orthorhombic ZnCuRbF₆ [Imma, No. 74]
functional: r2SCAN shifted to the HSE06 gap
calculated absorption onset energy minus bandgap: 0.14 eV
direct absorption onset at α = 10 μm⁻¹: 3.11 eV
direct contribution to the absorption coefficient at 589 nm: 0.00 per μm
limiting efficiency of a 0.5-micrometre-thick solar cell based on the direct absorption spectrum: 7.3 %

Yb(IO3)3·2H2O [P-1]
functional: r2SCAN+rVV10
electron occupation of the 5d subshell per ytterbium atom: 1.2
centre of gravity of the occupied Yb 5d states with respect to the top of the valence band: -3.56 eV
electron occupation of the 4f subshell per ytterbium atom: 13
centre of gravity of the occupied Yb 4f states with respect to the top of the valence band: -1.27 eV
electron occupation of the 1s subshell per hydrogen atom: 0.4
centre of gravity of the occupied H 1s states with respect to the top of the valence band: -6.65 eV

orthorhombic BiCs₂Br₅ [Pnma, No. 62]
functional: r2SCAN+rVV10
ΔE(VB1–VB2): 0.00 eV

monoclinic ZrTeSe [C2/m, No. 12]
functional: r2SCAN+rVV10
interband imaginary permittivity ε″ at 0.5 eV: 0.53
interband imaginary permittivity ε″ at 0.75 eV: 2.0
interband imaginary permittivity ε″ at 1 eV: 5.5
interband imaginary permittivity ε″ at 1.25 eV: 15
interband imaginary permittivity ε″ at 1.5 eV: 22
interband imaginary permittivity ε″ at 2 eV: 14

La2Rh4AuAs3 [P-4m2]
functional: r2SCAN meta-GGA
volume-normalised absorption cross-section of a small spherical particle in water over 400–700 nm: 15 μm²/μm³
volume-normalised absorption cross-section of a small spherical particle in water over 700–1350 nm: 5.7 μm²/μm³

cubic RhNiZrMg [F-43m, No. 216]
functional: r2SCAN meta-GGA
Re(ε) at 633 nm: 4.6
Im(ε) at 633 nm: 13

ScTi2ZnC [P4/mmm]
functional: r2SCAN meta-GGA
ħω_p: 2.92 eV
root mean square (RMS) electron velocity on the Fermi surface: 3.37 ×10⁵ m/s
λ × ρ0: 19.4 ×10⁻¹⁶ Ω m²
minimum plasma energy ħω_p: 2.62 eV
ħω_p (max): 3.06 eV
product of resistivity and electron mean free path along the most favourable axis: 18.0 ×10⁻¹⁶ Ω m²

triclinic Al₂Ag₅ [P-1, No. 2]
functional: r2SCAN meta-GGA
orbital-resolved DOS at EF for Ag 4d (eV⁻¹ per Ag atom): 0.045
orbital-resolved DOS at EF for Al 3p (eV⁻¹ per Al atom): 0.40

orthorhombic Ga₆Fe₆Hf [Immm, No. 71]
functional: r2SCAN meta-GGA
calculated energy band gap: 0.00 eV

orthorhombic Pt₃Ge [Imma, No. 74]
functional: r2SCAN meta-GGA
average Bader volume of Pt: 16.8 Å3
average Bader volume of Ge: 11.2 Å3

La5NiAu2 [Pbam]
functional: r2SCAN meta-GGA
ħω_p (intraband, unscreened): 2.09 eV
minimum unscreened ħω_p over polarizations: 1.66 eV
first (lowest) plasmon energy: 11.12 eV
localized surface plasmon resonance quality factor −ε1/ε2 at 633 nm: 0.54
fraction of incident sunlight absorbed by an opaque specimen: 36 %
daylight transmittance of a 10 nm film: 31 %

cubic AuAgCu₄ [F-43m, No. 216]
functional: r2SCAN meta-GGA
modulus of elasticity in shear: 44.8 GPa
Young's modulus (Y): 122 GPa
Poisson's ratio σ: 0.36
density: 11.5 g/cm3
B: 143 GPa
universal elastic anisotropy index: 0.18

orthorhombic InMg₂Ca₃ [Cmmm, No. 65]
functional: r2SCAN meta-GGA
ħω_p: 4.94 eV
root mean square (RMS) electron velocity on the Fermi surface: 6.79 ×10⁵ m/s
λ × ρ0: 14.5 ×10⁻¹⁶ Ω m²
minimum plasma energy ħω_p: 4.73 eV
ħω_p (max): 5.31 eV
product of resistivity and electron mean free path along the most favourable axis: 12.6 ×10⁻¹⁶ Ω m²

trigonal Ta₆LaCs₂O₃Br₁₅ [P-31c, No. 163]
functional: HSE06 hybrid DFT
calculated energy band gap: 2.13 eV

rhombohedral Hf₄ScP₅ [R-3m, No. 166]
functional: r2SCAN meta-GGA
mean atomic volume: 18.0 Å³/atom

hexagonal SnPdSc [P-62c, No. 190]
functional: r2SCAN meta-GGA
volume-normalised absorption cross-section of a small spherical particle in water over 400–700 nm: 13 μm²/μm³
volume-normalised absorption cross-section of a small spherical particle in water over 700–1350 nm: 3.8 μm²/μm³